DFT results

Crystal, Space group, Theory, Remark, Result
InGa5TlSb7, R3m, PET-OMat-S+D3(BJ) (machine-learned potential), -, shear modulus (VRH average) 23.43 GPa; Young's modulus (Voigt–Reuss–Hill average) 60.11 GPa; C11 81.08 GPa; C12 28.88 GPa; C13 26.16 GPa; C33 90.23 GPa
InCdAsS, R3m, PET-OMAD-S (machine-learned potential), -, shear modulus (VRH average) 21.05 GPa; Young's modulus (Voigt–Reuss–Hill average) 56.10 GPa; C11 91.29 GPa; C12 41.05 GPa; C13 35.56 GPa; C33 94.82 GPa
TlCu₂BSe₄, I4̄, PET-OMAD-S (machine-learned potential), -, shear modulus (VRH average) 27.48 GPa; Young's modulus (Voigt–Reuss–Hill average) 72.92 GPa; highest zone-center phonon frequency of the computed cell 510.2 1/cm; energy relative to the composition-weighted average of CuBSe₂ and CuTlSe₂ in their I4̄2d forms 34.92 meV atom⁻¹; Poisson's ratio (Hill) 0.327; longitudinal sound speed in the polycrystalline material 4.015 km/s
Nb₂ScSi₂, P4/mbm, PET-MAD-S 1.6 (machine-learned potential), -, shear modulus (VRH average) 106.9 GPa; Young's modulus (Voigt–Reuss–Hill average) 257.3 GPa; C11 283.8 GPa; C12 67.69 GPa; C13 87.12 GPa; C33 248.0 GPa
Co₃CrTa₂, R3̄m, SevenNet-0 (machine-learned potential), -, shear modulus (VRH average) 53.40 GPa; Young's modulus (Voigt–Reuss–Hill average) 147.7 GPa; C11 290.3 GPa; C12 165.7 GPa; C13 162.6 GPa; C33 324.6 GPa
PdK₂Se₂, Cmc2₁, SevenNet-0 (machine-learned potential), -, shear modulus (VRH average) 10.53 GPa; Young's modulus (Voigt–Reuss–Hill average) 27.58 GPa; Poisson's ratio (Hill) 0.310; longitudinal sound speed in the polycrystalline material 3.112 km/s; transverse sound velocity v_t of the polycrystalline aggregate 1.633 km/s; θ_D^el 177.3 K
NiWTa, Ima2, EAM (force field), -, shear modulus (VRH average) 97.76 GPa; Young's modulus (Voigt–Reuss–Hill average) 256.6 GPa; highest zone-center phonon frequency of the computed cell 320.7 1/cm; energy relative to the composition-weighted average of W₂Ni and Ta₂Ni in their I4/mcm forms -16.27 meV atom⁻¹; Poisson's ratio (Hill) 0.312; longitudinal sound speed in the polycrystalline material 4.743 km/s
CoNi2Cu, R-3m, PET-OMat-S (machine-learned potential), -, shear modulus (VRH average) 81.59 GPa; Young's modulus (Voigt–Reuss–Hill average) 212.8 GPa; C11 322.8 GPa; C12 124.9 GPa; C13 99.59 GPa; C33 337.3 GPa
AgYSe₂, P3̄m1, PET-OMAD-S+D3(BJ) (machine-learned potential), -, shear modulus (VRH average) 26.07 GPa; Young's modulus (Voigt–Reuss–Hill average) 69.53 GPa; C11 105.2 GPa; C12 49.55 GPa; C13 50.50 GPa; C33 116.6 GPa
Hg₂CsRbAs₂, P3̄m1, PBEsol, -, shear modulus (VRH average) 16.41 GPa; Young's modulus (Voigt–Reuss–Hill average) 41.33 GPa; C11 74.64 GPa; C12 33.41 GPa; C13 9.53 GPa; C33 33.76 GPa
Hg2MoWO8, C2, CHGNet 0.3.0 (machine-learned potential), -, shear modulus (VRH average) 20.68 GPa; Young's modulus (Voigt–Reuss–Hill average) 54.57 GPa; highest zone-center phonon frequency of the computed cell 823.7 1/cm; energy relative to the composition-weighted average of HgWO₄ and HgMoO₄ in their C2/c forms -2.324 meV atom⁻¹; Poisson's ratio (Hill) 0.319; longitudinal sound speed in the polycrystalline material 3.192 km/s
AgAlMo₅Ti, Pmm2, PET-MAD-S 1.6 (machine-learned potential), -, shear modulus (VRH average) 113.5 GPa; Young's modulus (Voigt–Reuss–Hill average) 280.7 GPa; Poisson's ratio (Hill) 0.237; longitudinal sound speed in the polycrystalline material 6.086 km/s; transverse sound velocity v_t of the polycrystalline aggregate 3.574 km/s; θ_D^el 473.3 K
GaCaBa, P4/nmm, PET-OMAD-S (machine-learned potential), -, shear modulus (VRH average) 14.17 GPa; Young's modulus (Voigt–Reuss–Hill average) 34.61 GPa; C11 38.51 GPa; C12 17.57 GPa; C13 12.72 GPa; C33 27.30 GPa
BiScBa₂O₆, R3̄, HSE06, doubtful: the cell is unstable against strain in DFT, shear modulus (VRH average) 88.69 GPa; Young's modulus (Voigt–Reuss–Hill average) 219.6 GPa; C11 257.6 GPa; C12 80.60 GPa; C13 80.88 GPa; C33 257.0 GPa
PdBa₂Ge, Amm2, PET-MAD-S 1.6 (machine-learned potential), -, shear modulus (VRH average) 12.92 GPa; Young's modulus (Voigt–Reuss–Hill average) 34.69 GPa; Poisson's ratio (Hill) 0.342; longitudinal sound speed in the polycrystalline material 3.029 km/s; transverse sound velocity v_t of the polycrystalline aggregate 1.484 km/s; θ_D^el 156.1 K
Ta₂CO, P3̄m1, SevenNet-l3i5 (machine-learned potential), -, shear modulus (VRH average) 98.13 GPa; Young's modulus (Voigt–Reuss–Hill average) 269.6 GPa; C11 469.2 GPa; C12 234.9 GPa; C13 298.3 GPa; C33 699.8 GPa